Simulation summary

VCoRhSn (F-43m) was studied in DFT (r2SCAN), where its net magnetization equals 0.75 μ_B/atom.

Within PBEsol+DMFT at 600 K with a fixed double counting, paramagnetic, NaCaNi2Ti8N12 (C2/m) is found to have a charge gap of the paramagnetic DMFT solution of 0.0 eV, a mass renormalisation factor within DMFT of 1.98, a DMFT Sommerfeld coefficient C<sub>el</sub>/T per formula unit of 48.2 mJ/(mol K²), a maximum DMFT instantaneous local moment √⟨m_z²⟩ of 1.39 μ_B and a largest screened local moment along one axis from paramagnetic DMFT of 0.50 μ_B.

Within r2SCANh, TiMn<sub>2</sub>ZnSm<sub>2</sub>Ba<sub>2</sub>O<sub>11</sub> (P1) is found to have a density ρ of 6.76 g/cm^3.

Within r2SCAN+rVV10, tetragonal TlInSe2 (I4/mcm) (remark: without LO-TO splitting) is found to have a highest phonon wavenumber at q = 0 (without LO–TO splitting) of 235 cm⁻¹.

Within DFT (PBEsol), Zn<sub>5</sub>Fe<sub>3</sub>Ti<sub>4</sub> (P-6m2) is found to have an E<sub>form</sub> of -0.24 eV per atom.

Ir<sub>2</sub>TiBa<sub>4</sub>O<sub>12</sub> (P6<sub>3</sub>mc) was studied in DFT (r2SCAN), where its energy lowering from the most stable collinear to a spiral spin structure equals 0.5 meV per magnetic atom, its spin-spiral period equals 9 Å, its departure from collinearity between the closest mutually rotated neighbouring moments in the spiral equals 60 degrees and its turn angle per unit length of the magnetic spiral equals 415 ° per nm.

cobaltic oxide (Pbcn) was studied in hybrid DFT (HSE06), where its theoretical min. direct gap equals 3.58 eV.

Within PET-OMat, harmonic, on a structure that the potential relaxed and DFT didn't, HfNi4As4 (I41/amd) is found to have a MLIP-predicted lowest ω<sub>opt</sub>(Γ) (< 0 if imaginary) of 55 cm⁻¹, a MLIP highest zone-center phonon frequency without the non-analytical correction of 310 cm⁻¹, a lowest phonon frequency at cell-doubling wavevectors from a machine-learning potential (negative if imaginary) of 38 cm⁻¹, a largest imaginary phonon frequency from a machine-learning potential (given as negative, 0 if none) of 0 cm⁻¹, a maximum phonon frequency (machine-learning potential) of 310 cm⁻¹ and a ⟨ω<sub>ph</sub>⟩ (ML potential) of 164 cm⁻¹.

Si<sub>3</sub>As<sub>2</sub>S<sub>3</sub> (C2) was studied in DFT (r2SCAN), where its E<sub>form</sub> equals -0.42 eV per atom.

Within DFT (r2SCAN), TbInSiO5 (P21/c) is found to have a cell volume per atom of 12.1 A^3/atom.

Within hybrid DFT (HSE06), IrFe<sub>3</sub>O<sub>6</sub> (Ia-3) is found to have a cell volume per atom of 10.5 A^3/atom.

Within r2SCAN+rVV10, Fe<sub>2</sub>Mg<sub>2</sub>Se<sub>5</sub> (P-3m1) is found to have a maximum on-site magnetic moment of 3.47 μ_B, a net magnetization of 0.00 T and an energy change from FM to the most stable non-FM ordering of -349 meV per magnetic atom.

Sc<sub>2</sub>CHF (P3m1) was studied in r2SCAN+rVV10, where its density ρ equals 3.56 g/cm^3, its decomposition energy ΔE<sub>d</sub> (compound minus competing phases) equals 24 meV/atom and its cohesive energy per atom equals 5.60 eV per atom.

Cu6HfO8 (Fm-3m) was studied in r2SCAN+U, where its density ρ equals 5.90 g/cm^3.

Co<sub>2</sub>Na<sub>6</sub>O<sub>5</sub> (P4<sub>2</sub>/mnm) was studied in r2SCAN+U, where its theoretical band gap equals 2.14 eV.

Within DFT (r2SCAN), SrScO (Cmcm) is found to have a net magnetization of 0.00 μ_B/atom.

GaMo3N5 (P31m) was studied in DFT (r2SCAN), where its cell volume per atom equals 10.8 A^3/atom.

Within r2SCAN+rVV10, B2O2S (P21/c) is found to have a cell volume per atom of 14.5 A^3/atom.

Within G0W0 from HSE06 with spin-orbit coupling, ZnInSbTe (P3m1) (start: HSE06) is found to have an energy margin of the topological classification (G0W0) of 0.35 eV, an E<sub>inv</sub> (G0W0, negative for inverted bands) of -0.35 eV and a lasting inversion energy from one-shot GW of -0.35 eV.

VPd6Sn (P4/mmm) was studied in DFT (r2SCAN), where its E<sub>form</sub> equals -0.39 eV per atom.

The (110) surface of CsCl-type RuSi (Pm-3m) was studied in DFT (r2SCAN), where its surface energy γ equals 1.68 J/m².

PNTe (P-62m) was studied in r2SCAN+rVV10, where its density ρ equals 4.26 g/cm^3, its decomposition energy ΔE<sub>d</sub> (compound minus competing phases) equals 286 meV/atom and its cohesive energy per atom equals 3.58 eV per atom.

Within PET-MAD, harmonic, on a structure that the potential relaxed and DFT didn't, Ag2ZnCoS3 (Pm) is found to have a MLIP-predicted lowest ω<sub>opt</sub>(Γ) (< 0 if imaginary) of 4 cm⁻¹, a MLIP highest zone-center phonon frequency without the non-analytical correction of 449 cm⁻¹, a lowest phonon frequency at cell-doubling wavevectors from a machine-learning potential (negative if imaginary) of -39 cm⁻¹, a largest imaginary phonon frequency from a machine-learning potential (given as negative, 0 if none) of -39 cm⁻¹ and a maximum phonon frequency (machine-learning potential) of 449 cm⁻¹.

Pb4Fe3InO4(BO3)4 (P-1) was studied in r2SCAN+U+rVV10, where its net magnetization equals 0.18 μ_B/atom.